According to MS1, Si$_{7}$C (No. 115) (+1% isotropic strain within the (001) plane) has an energy relative to the unstrained cell of 2.244 meV/atom and a mean in-plane stress, positive in tension of 2.103 GPa.

According to DFT-PBEsol, GeC (No. 166) (+1.5% isotropic strain within the (10-10) plane) has an energy relative to the unstrained cell of 6.658 meV/atom and a mean in-plane stress, positive in tension of 5.852 GPa.

According to DFT-r2SCAN, ordered Rb$_{0.75}$K$_{0.25}$I (No. 65) (ε$_{biax}$ = -3% in the (001) plane, all other strains zero) has an energy relative to the unstrained cell of 7.971 meV/atom and a mean in-plane stress, positive in tension of -0.941 GPa.

According to r2SCAN+rVV10, Ge$_{4}$SnSSe$_{4}$ (No. 160) (+2.25% uniaxial deformation along [1-100]) has an energy relative to the unstrained cell of 2.047 meV/atom and a uniaxial stress, positive in tension of 1.121 GPa.

At the PBEsol+D3(BJ)+SOC level, MgCsRbBrCl$_{3}$ (No. 107) (+1% isotropic strain within the (001) plane) shows an energy relative to the unstrained cell of 0.944 meV/atom and a mean in-plane stress, positive in tension of 0.520 GPa.

According to GFN1-xTB (tight binding), Sn$_{4}$Ge$_{7}$Si (No. 156) (-2% isotropic strain within the (0001) plane) has an energy relative to the unstrained cell of 7.059 meV/atom and a mean in-plane stress, positive in tension of -1.910 GPa.

According to DFT-PBEsol, AcCsTeSe (No. 160) (-1% uniaxial deformation along [11-20]) has an energy relative to the unstrained cell of 0.474 meV/atom and a uniaxial stress, positive in tension of -0.372 GPa.

According to PET-OMat-S (machine-learned potential), antifluorite Ca$_{2}$Ge (-0.75% isotropic strain within the (001) plane) has an energy relative to the unstrained cell of 0.950 meV/atom and a mean in-plane stress, positive in tension of -0.648 GPa.